DFT results

* monoclinic Ti3Te2Se (C2/m): r²SCAN+D3(BJ) formation energy -0.94 eV per atom
* monoclinic Ba3MoO6 (barium molybdenum oxide) (C2/m): HSE06 hybrid DFT formation energy -2.57 eV per atom
* orthorhombic TlCuZrSe3 (thallium copper zirconium selenide) (Cmcm): r²SCAN+rVV10+SOC (remark: doubtful: it includes the strain energy of another functional's geometry) formation energy -1.00 eV per atom
* orthorhombic PtNi2B (platinum nickel boride) (Cmcm): MS0 (remark: doubtful: it includes the strain energy of another functional's geometry) formation energy -0.18 eV per atom
* rhombohedral Fe6Mn2Co intermetallic (R-3): vdW-DF2 (remark: doubtful: it includes the strain energy of another functional's geometry) formation energy 0.17 eV per atom
* cubic Cs2AgRhF6 (cesium silver rhodium fluoride) (Fm-3m): r2SCAN meta-GGA formation energy -2.28 eV per atom
* triclinic CuV2O6 (copper vanadium oxide) (P-1): WC (remark: doubtful: it includes the strain energy of another functional's geometry) formation energy -1.97 eV per atom
* orthorhombic La2Rh2Pd intermetallic (Immm): vdW-DF2 (remark: doubtful: it includes the strain energy of another functional's geometry) formation energy -0.78 eV per atom
* tetragonal Rh4PdAl5 intermetallic (P4/mmm): SevenNet-0 (machine-learned potential) formation energy -1.07 eV per atom
* cubic Ca2SiGeO6 (Fm-3m): MACE-MPA-0 (machine-learned potential) formation energy -2.63 eV per atom
* hexagonal YPt2Al intermetallic (P63/mmc): DFT-LDA (remark: doubtful: it includes the strain energy of another functional's geometry) formation energy -1.18 eV per atom
* rhombohedral Ta2NbWC3 (tantalum niobium tungsten carbide) (R3m): HSE06 hybrid DFT (remark: doubtful: it includes the strain energy of another functional's geometry) formation energy -0.51 eV per atom
* tetragonal Si7C5Ge2 (I-4m2): DFT (PBEsol) formation energy 0.09 eV per atom
* CrRh2 (I41/amd): DFT (PBEsol) formation energy -0.07 eV per atom
* tetragonal MgTiAu4 intermetallic (P4/mmm): MS1 (remark: doubtful: it includes the strain energy of another functional's geometry) formation energy -0.55 eV per atom
* rhombohedral BaSrSbI (R3m): DFT (PBEsol) formation energy -1.45 eV per atom
* monoclinic PdNb2Te5Se (Cm): PET-OMat-S (machine-learned potential) (remark: doubtful: it includes the strain energy of another functional's geometry) formation energy -0.46 eV per atom
* rhombohedral Ta5V2C7 (tantalum vanadium carbide) (R-3m): r2SCAN meta-GGA formation energy -0.67 eV per atom
* TiPt2 (Immm): DFT (PBEsol) formation energy -0.90 eV per atom
* orthorhombic Ga2AlP3 (gallium aluminum phosphide) (C222): r2SCAN meta-GGA formation energy -0.59 eV per atom
* tetragonal Ti4Fe intermetallic (I4/m): HSE06 hybrid DFT (remark: doubtful: it includes the strain energy of another functional's geometry) formation energy 0.06 eV per atom
* triclinic TaNbMoS5Se (P1): r²SCAN+D3(BJ)-ATM formation energy -1.14 eV per atom
* tetragonal TiV4Pt5 intermetallic (P4/mmm): DFT (PBEsol) formation energy -0.65 eV per atom
* hexagonal La2Pt8NiPd intermetallic (P-6m2): HSE06 hybrid DFT formation energy -0.80 eV per atom
* monoclinic ZnCdW2Se8 (zinc cadmium tungsten selenide) (P2): DFT-LDA (remark: doubtful: it includes the strain energy of another functional's geometry) formation energy -0.17 eV per atom
* orthorhombic Pb4Se3Te (Imm2): PET-MAD-S 1.6 (machine-learned potential) formation energy -0.62 eV per atom
* monoclinic Pd4InGa5 intermetallic (Cm): r2SCAN meta-GGA formation energy -0.53 eV per atom
* orthorhombic Zr2Zn3Al2Sn intermetallic (F222): DFT-LDA (remark: doubtful: it includes the strain energy of another functional's geometry) formation energy -0.42 eV per atom
* monoclinic MgHg2Te3 (magnesium mercury telluride) (Cc): MS-B86bl (remark: doubtful: it includes the strain energy of another functional's geometry) formation energy -0.44 eV per atom
* orthorhombic Sn2Si3C4Ge (Imm2): mBEEF (remark: doubtful: it includes the strain energy of another functional's geometry) formation energy 0.37 eV per atom
* monoclinic Ba3Sr3Sn2PbGe3 (C2): r2SCAN meta-GGA formation energy -0.73 eV per atom
* monoclinic Pt2Ni3 intermetallic (Pm): r2SCAN meta-GGA formation energy -0.08 eV per atom